Simulation summary

## monoclinic TaNi5 intermetallic (space group C2/m, monoclinic)
EAM (force field) results
compression modulus: 201 GPa

## La2YSc (space group R3m)
SevenNet-0 (machine-learned potential) results
compression modulus: 32 GPa

## orthorhombic MgCd2Y3Cu3 intermetallic (space group Amm2, orthorhombic)
DFT (r2SCAN) results
compression modulus: 73 GPa

## orthorhombic Eu2Co3RuSi4 (europium cobalt ruthenium silicide) (space group C222, orthorhombic)
DFT (r2SCAN) results
compression modulus: 108 GPa